Simulation summary

TiZr$_{2}$Mg (P4/mmm, #123), (101) facet, half a plane of Ti termination above Zr / r2SCAN / E$_{surf}$: 1.65 J m-2